We ran r2SCAN+rVV10 on the reaction N-H* + Sn(NMe2)4 → N-Sn(NMe2)3* + HNMe2 (first ligand exchange) on β-Si3N4(0001) with 6.0 NH2 and 6.0 NH per nm² (1.50 nm² cell) and found that its d(H–N) at the TS (bond formed) is 1.25 Å, its d(Sn–N) at the TS (bond formed) is 2.33 Å, its transition-state interatomic distance of the N–H bond broken in the reaction is 1.35 Å, its transition-state interatomic distance of the Sn–N bond broken in the reaction is 2.21 Å and its lower bound on the imaginary frequency of the transition state is 1160 cm^-1.
When cubic zinc-blende Al0.75Sc0.25N with Hf substituted on 12.5% of the cation sites and 4.17% of the cation sites left vacant for charge compensation (stress-free, one quasi-random Al28Sc12Hf6N48 cell) is calculated with r2SCAN+rVV10 (remark: not checked against measurements), the E − Ewz is 160.4 meV per formula unit.
When the reaction of WCl6 with HCOOH to form W(HCOO)Cl5 and HCl in the gas phase is calculated with CCSD(T)//ωB97X-D3(BJ) (remark: the same calculation in ωB97M-V missed its lab check on transition metals' reaction enthalpies), the reaction enthalpy ΔHr (298 K) is 3.7 kJ/mol.
We ran rev-vdW-DF2//r2SCAN+rVV10 on the reaction Si(nPr)Cl3 → Si(nPr)Cl2* + Cl* (Si(nPr)Cl3 = trichloro(propyl)silane) on clean (111) facet of Cu (0.88 nm² cell) (remark: not checked against measurements) and found that its energy of the adsorbed products relative to the separated reactants is -1.05 eV.
When the aq. reaction producing BF2(OH) + Si(OH)4 from H2O + Si(OH)3(OBF2) (undissociated molecules at 1 mol/L in pure water, no explicit solvent) is calculated with ωB97M-V/SMD//B3LYP-D4 (remark: checked against only a few measurements), the ΔG at 25 °C is -15.4 kJ/mol and the change in electronic energy on reaction is -1.5 kJ/mol.
When dissociation of adsorbed SiH2I2 into SiHI2* and H* on Si-terminated NbSi2(10-12) is calculated with harmonic transition-state theory on r2SCAN+rVV10//rev-vdW-DF2 (remark: the same calculation in rev-vdW-DF2 missed its lab check on barriers; it probably has a faster way to split; no saddle, as the path falls straight to the products; further bonds break past the saddle), the log10 of the backward rate constant in site⁻¹ s⁻¹ at 300 °C and unit coverages is 10.5 and the log10 of the reaction probability per gas-surface collision at 300 °C is 0.0.
When a free-standing (001) film of 8 cation layers cut from polar orthorhombic (Pca21) Hf0.5Zr0.5O2 (polar axis c, Hf and Zr in alternate planes, bare, faces named by its polarization as cut) is calculated with r2SCAN+rVV10 (remark: not checked against measurements; the film left that phase as it relaxed, and what it became depends on the search), the effective CN in cation plane 1, counted from the surface toward which the polarization points is 4.8, the effective CN in cation plane 2, counted from the surface toward which the polarization points is 5.9, the effective CN in cation plane 3, counted from the surface toward which the polarization points is 6.4, the effective CN in cation plane 4, counted from the surface toward which the polarization points is 6.6, the effective CN in cation plane 5, counted from the surface toward which the polarization points is 6.5 and the effective CN in cation plane 6, counted from the surface toward which the polarization points is 6.4.
When a Zn atom (bonded to 4 O at 1.95 to 2.01 Å) in amorphous indium gallium zinc oxide with an atomic ratio of In:Ga:Zn = 4:2:3 (defect-free, quenched sample 5) is calculated with r²SCAN (remark: such values missed their lab check; a learned potential made the glass), the nuclear quadrupole coupling constant C_Q of ⁶⁷Zn is 28.9 MHz and the quadrupolar asymmetry parameter ηQ is 0.46.
We ran rev-vdW-DF2 on adsorbed CH3CHOH on Mo(110) (remark: this method missed its lab check) and found that its formation energy taking CH4(g), H2O(g) and H2(g) as reference states is 0.98 eV.
When the tetragonal (P42/nmc) phase of HfO2 doped with Cd on 9.38% of cation sites, with 4.69% of the O sites vacant for charge compensation (stress-free, one quasi-random Hf29Cd3O61 cell) is calculated with LDA (remark: not checked against measurements; the tetragonal cell is distorted, and is tetragonal only on average), the calculated E_gap (counting any defect levels) is 3.5 eV.
We ran r²SCAN on an In atom (bonded to 5 O and 1 H; to 6 O without the defect; 2.07 Å from the defect) at an O vacancy holding one H (charge +1; as H on metal; the missing O was bonded to 2 In and 1 Ga; nearest metals In at 2.1 Å, In at 2.1 Å, Ga at 2.8 Å, Zn at 3.7 Å and Ga at 3.9 Å) in amorphous indium gallium zinc oxide with an atomic ratio of In:Ga:Zn = 2:1:1 (remark: not checked against measurements; a learned potential made the glass; includes a lasting rearrangement of the glass; without the cell's charged background, about 0.2 eV higher per unit of positive charge; with the core hole its sign may differ) and found that its initial-state In 1s core-level binding energy shift relative to the In average in the defect-free film is 0.53 eV and its initial-state ΔBE(In 1s) vs. the same atom without the defect is 0.43 eV.
We ran r²SCAN on migration of the Zr(Au)–Vac(Au) pair in fcc Au (path: the lowest for long-range travel) and found that its migration energy ΔEm is 1.27 eV.
When Ru in an interstitial position in cubic ZnSe is calculated with HSE06, the distance between Ru and its nearest neighbor Zn in the +2 charge state is 2.69 Å, the distance between Ru and its nearest neighbor Zn in the +1 charge state is 2.62 Å and the distance between Ru and its nearest neighbor Zn in the 0 charge state is 2.56 Å.
We ran HSE06 (relaxed in HSE06) on interstitial O in amorphous Ga-Zn oxide (Ga:Zn = 5:1) (at a site where it rests at charge 0 as a peroxide ion, with O bonded to Ga at 1.87 Å, and O bonded to Ga at 1.87 Å, Ga at 2.11 Å) (remark: a learned potential made the glass; not checked against measurements, and a related check on crystals missed; the RPA puts such levels lower in energy; one site in one model; includes a lasting rearrangement of the glass) and found that its (0/2−) level's depth below the conduction band minimum is 1.92 eV.
When Al(N(CH3)2)3Cl/Al3Sc(111) (Al/Sc termination) is calculated with r2SCAN+rVV10//rev-vdW-DF2 (remark: the same calculation in rev-vdW-DF2 missed its lab check), the formation energy referenced to solid Al and gas-phase CH4, NH3, HCl and H2 is 1.77 eV.
We ran ωB97M-V//r2SCAN+rVV10 on HfCl4 adsorbed on bare Si(111), with adatoms and rest atoms (2×2) (coverage 0.65 per nm², reacted: split into HfCl3 (on Si) and Cl (on Si), 1 Hf-Cl bond opened) (remark: the same calculation in r2SCAN+rVV10 missed its lab check; other products may be lower) and found that its ΔE_ads, reactive, from the gas phase (exothermic < 0) is -1.85 eV.
We ran r2SCAN+rVV10 on wurtzite AlN with 8.33% La on the cation sublattice ((0001) film at 0% biaxial strain, one quasi-random Al44La4N48 cell) (remark: not checked against measurements) and found that its ε11^S (static, ⊥ c) is 9.44 and its static dielectric tensor component ε33 at fixed strain is 11.33.
We ran r2SCAN ΔSCF on r2SCAN+rVV10 geometries on a Ti atom (bonded to 4 O, and to O of the surface) of intact adsorbed Ti(OMe)4 on a-Al2O3 (7.2 OH/nm²) (coverage 0.90 per nm²) (remark: not checked against measurements; one small patch, and a learned potential made the glass; the surface is metastable, as it has a lower form; less sure, as electrons probably drifted into a level that the hole pulls down; less sure for a transition metal in a compound) and found that its core-level Ti 2p3/2 binding-energy shift (relative to Ti bonded to 4 O in gaseous Ti(OMe)4) is 0.38 eV and its final-state (screening) part of the Ti 2p3/2 shift (relative to Ti bonded to 4 O in gaseous Ti(OMe)4) is -1.00 eV.
We ran r²SCAN on H in an interstitial position complexed with F in an interstitial position in monoclinic HfO2 (space group P21/c) (charge +1, C1 symmetry, atom: the defect's H, with 1 O and 1 Hf as neighbours) and found that its bond angle θ(O-H-Hf) is 66 deg, its d(H···O) to the closest acceptor that O–H points towards is 1.85 Å, its D···A distance (O–H···O, nearest acceptor faced by the bond) is 2.5 Å and its θ(O-H...O) to the closest acceptor in front of the O-H bond is 122 deg.
When gaseous HfCl3(NHMe) (name: trichloro(methylamido)hafnium) is calculated with binary-encounter-Bethe (BEB) theory on Hartree-Fock orbitals with an ωB97M-V threshold (remark: not checked against measurements; Hartree-Fock's electronic state may differ from DFT's), the total electron-impact ionization cross section at 70 eV is 17.4 Å², the total electron-impact ionization cross section at 100 eV is 16.9 Å², the total electron-impact ionization cross section at 200 eV is 13.4 Å², the total electron-impact ionization cross section at 500 eV is 7.80 Å² and the total electron-impact ionization cross section at 1000 eV is 4.72 Å².
We ran scalar-relativistic r2SCAN on an isolated neutral He–La atom pair (lowest electronic state found, the interaction energy over the bare nuclei's repulsion) (remark: not checked against measurements) and found that its screening function at r = 0.1 Å is 0.461, its screening function at r = 0.125 Å is 0.399, its screening function at r = 0.15 Å is 0.351, its screening function at r = 0.2 Å is 0.278, its screening function at r = 0.25 Å is 0.220 and its screening function at r = 0.3 Å is 0.176.
We ran ωB97M-V//r2SCAN+rVV10 on TiCp(NMe2)3 adsorbed on α-cristobalite SiO2(101) with 4.9 single silanols per nm² (coverage 0.61 per nm², intact) (remark: the same calculation in r2SCAN+rVV10 missed its lab check) and found that its adsorption energy E_ads (negative = exothermic) is -1.08 eV.
When a Zn atom (bonded to 4 O at 1.88 to 2.00 Å) in amorphous indium gallium zinc oxide with an atomic ratio of In:Ga:Zn = 1:1:2 (defect-free, quenched sample 3) is calculated with r2SCAN with semicore states (remark: such values missed their lab check; a learned potential made the glass), the nuclear quadrupole coupling constant C_Q of ⁶⁷Zn is -22.0 MHz.
We ran PBE0-D3(BJ) on the gas-phase reaction Si(allyl)Me3 → SiMe3 + allyl (remark: not checked against measurements) and found that its DH_298 (bond dissociation enthalpy) is 301.3 kJ/mol and its molar reaction entropy Δ_rS_m at 298 K and 1 bar is 167 J/(mol K).
We ran transition-state theory on rev-vdW-DF2//r2SCAN+rVV10 (no better than guessing on published processes) on the initial uptake of tricarbonyl(trimethylenemethane)ruthenium after the inhibitor aniline (100 Pa; a layer with a one-molecule gap in each cell wherever it stays) on bare W(110) versus amorphous SiO2 with 4.1 OH per nm² (precursor at 10 Pa) (remark: this method missed its lab check on sticking probabilities; first steps on ideal surfaces, not a film's selectivity; one patch of a glass that a learned potential made; the limits are for a further step that takes 1 s or no time; the reference surface relaxed to a lower form; the slab has a lower form; this approach missed its lab check on selectivity; uptake on W(110) may be too high) and found that its lower bound on the orders of magnitude by which uptake is faster on W(110) than on SiO2 at 250 °C is 7.9, its lower bound on the orders of magnitude by which uptake is faster on W(110) than on SiO2 at 350 °C is 7.5, its maximum log10 ratio of uptake rates, W(110) over SiO2, at 250 °C (upper bound) is 10.3 and its maximum log10 ratio of uptake rates, W(110) over SiO2, at 350 °C (upper bound) is 11.6.
We ran HSE06 ΔSCF on r2SCAN geometries on a Zn atom (neighbours O at 1.98, 2.02, 2.04, 2.06 and 2.25 Å; nearest metal Ga at 2.95 Å) in a-InGaZnO4 (cooling rate 3 K/ps) (defect-free, quenched sample 7) (remark: not checked against measurements; a learned potential made the glass) and found that its EB(Zn 2p) − ⟨EB(Zn 2p, defect-free film)⟩ is -0.02 eV.
We ran PBEsol on r2SCAN+rVV10 geometries on rutile TiO2 with 1 Pb for Ti and 2 Ta for Ti in 8 formula units (lowest arrangement found, stress-free, space group Cm, the ideal rutile cell's axes a ≤ b) (remark: not checked against measurements) and found that its average a-axis dynamical effective charge of tantalum is 6.35 e, its average Born dynamical charge of Ta along b is 6.35 e, its mean Ta Born charge Z* parallel to the c axis is 8.32 e, its average a-axis dynamical effective charge of titanium is 5.18 e, its average Born dynamical charge of Ti along b is 5.18 e and its mean Ti Born charge Z* parallel to the c axis is 6.13 e.
When the Al_Si defect 0.6 Å beneath the Ni-terminated (100) surface of δ-Ni2Si (axes b < a < c) is calculated with BEEF-vdW on rescaled rev-vdW-DF2 geometries (remark: the same calculation in rev-vdW-DF2 missed its lab check on pure metals), the seg. energy (ref. like site at depth 3.5 Å, negative favors this site) is 0.21 eV.
We ran LAK on r2SCAN geometries on an In atom (neighbours O at 2.07, 2.08, 2.11, 2.27 and 2.35 Å; nearest metal In at 2.94 Å; 2.29 Å from the defect) at an O vacancy (charge +1; the missing O was bonded to 4 In; nearest metals In at 2.0 Å, In at 2.3 Å, In at 2.4 Å, In at 2.8 Å and Zn at 3.7 Å) in a-In-Zn-O (cation ratio In:Zn = 2:1) (remark: a learned potential made the glass; the structure isn't a minimum in HSE06; it may ionize in a larger cell; this form is never the stable one in HSE06) and found that its s-orbital spin population in the atom's PAW sphere is 0.000 electrons, its np↑ − np↓ within the atomic PAW sphere is 0.001 electrons and its d-projected spin population within the atomic PAW sphere is 0.004 electrons.
When CH3CH(CH3)CH2CH(CH3)CH3* dissociation to CH3CH(CH3)CH2C(CH3)CH3* + H* at the (10-15) surface of ruthenium is calculated with r2SCAN+rVV10//rev-vdW-DF2 (remark: the same calculation in rev-vdW-DF2 missed its lab check), the transition-state energy relative to the adsorbed reactant is 0.67 eV and the energy of the activated complex relative to the reactant in the gas phase is -0.80 eV.
When an O atom (neighbours Ga at 1.87 Å (which has 4 O), Ga at 1.88 Å (5 O), Ga at 1.89 Å (4 O); 2.4 Å from the defect) at an O vacancy (charge 0; the missing O was bonded to 4 Ga; nearest metals Ga at 1.5 Å, Ga at 1.8 Å, Ga at 2.3 Å, Ga at 2.3 Å and Ga at 3.4 Å) in amorphous Ga2O3 is calculated with HSE06 ΔSCF on r2SCAN geometries (remark: not checked against measurements; a learned potential made the glass), the EB(O 1s) − ⟨EB(O 1s, defect-free film)⟩ is 0.48 eV.
We ran CCSD(T)//ωB97X-D3(BJ) on the gas-phase dissociative electron attachment e⁻ + TiF3Cl → TiF2Cl + F⁻ (remark: not checked against measurements; some of this molecule's thresholds have a large triples correction) and found that its minimum energy thermochemically required for the reaction at 0 K is 2.32 eV.